crystal	symmetry	system	method	remark	result	observed
hexagonal AsMn2P	P-6m2, hexagonal	-	RPBE	-	calculated band gap 0.00 eV	-
rhombohedral Hg2SSe	R3m, rhombohedral	-	r²SCAN	-	elastic constant C44 11.52 GPa; Poisson's ratio (Hill average) 0.383; longitudinal speed of sound in a polycrystal 3.064 km/s; transverse speed of sound in a polycrystal 1.335 km/s; elastic Debye temperature 147.8 K	-
trigonal Ga5InN6	P31m, trigonal	-2% equibiaxial strain in (10-10)	PET-MAD-S 1.6+D3(BJ) (machine-learned potential)	-	volume 11.6 Å³ per atom	-
CuPt-type As2GaIn	-	+2% equibiaxial strain in (0001)	PBE+D3(BJ)	doubtful: the gap is so narrow that the bands may be crossed or inverted	calculated smallest direct gap 0.104 eV	unstrained Ga0.5In0.5As (alloy, F-43m): band gap 0.81 eV
hexagonal C3Si2Zr	P6_3mc, hexagonal	-	PET-MAD-S 1.6 (machine-learned potential)	-	shear modulus (Hill average) 58.45 GPa; Young's modulus (Hill average) 157.6 GPa; elastic constant C11 331.3 GPa; elastic constant C12 92.43 GPa; elastic constant C13 77.35 GPa; elastic constant C33 408.4 GPa	-
monoclinic PtS2Se2Sn	Pm, monoclinic	uniaxially strained by -1.2% along [010]	MACE-MPA-0+D3(BJ) (machine-learned potential)	-	volume 21.8 Å³ per atom	-
orthorhombic CN2Ta3	Amm2, orthorhombic	-2.4% equibiaxial strain in (001)	GGA-PBEsol	-	longest distance from C to its first shell of neighbours 2.140 Å; strain normal to the (001) plane 1.878 %	-
Lu2Bi2AsCl	P3m1	at 4 GPa	LDA	-	density of states within about 0.4 eV of the Fermi level 0.608 states/eV per atom	-